| Compound | Case | Functional | Remark | Free energy of the pre-reaction complex with respect to the isolated reactants at 25 °C [kJ mol⁻¹] | ΔG_TS1 referenced to the separate reactants (Ga–O bond making and H transfer, T = 25 °C) [kJ mol⁻¹] | Gibbs energy of the Ga–O cleavage transition state (TS2) at 25 °C measured from the reactants at infinite separation [kJ mol⁻¹] | Gibbs free energy of the product complex relative to the separated reactants at 25 °C [kJ mol⁻¹] |
|---|---|---|---|---|---|---|---|
| aqueous cleavage of the Ga-O bond of Ga(OH)2(H2O)-OSn(OH)3 (a cluster model of an oxide of In, Ga, Zn or Sn, such as IGZO or ITO) by H2O2 (keeping its O-O bond) | pathway with the entering group first bound to the metal, at 1 M etchant with 3 more explicit waters | ωB97M-V/SMD//B3LYP-D4 | this method missed its lab check; includes the metal's uptake of water; the metal may hold too few waters; forms with a further bridge, which can be much lower, were left out | -66.5 | -41.3 | -21.8 | -41.4 |